First-principles data

GeSi<sub>5</sub> [P3m1, no. 156] | PBEsol | volume per atom 21 A^3/atom
InGaPAs [P3m1, no. 156] | PBE0 | theoretical minimum vertical band gap 1.218 eV
CdAlGaS<sub>4</sub> [P2, no. 3], +2% strain along [100], no Poisson relaxation | GLLB-SC | theoretical minimum vertical band gap 4.008 eV
wurtzite AlN [P63mc] | r2SCAN | θ<sub>D</sub>^el 967.7 K [experiment: Debye temperature 962 K (wurtzite, for T < 300 K)]
Ge<sub>5</sub>SiN<sub>8</sub> [Pm, no. 6] | HSE06 | theoretical bandgap energy 4.0 eV
Sc<sub>3</sub>TiN<sub>4</sub> [Pm-3m, no. 221], at the lattice parameters of YSc<sub>3</sub>N<sub>4</sub> | PBE | theoretical bandgap energy 0.0 eV
Cs3La3Si2I4 [Cc] | HSE06@PBE | theoretical bandgap energy 1.1 eV
HgSTe<sub>4</sub> [Pmmn, no. 59], at a pressure of 1.5 GPa | r2SCAN | volume per atom 28 A^3/atom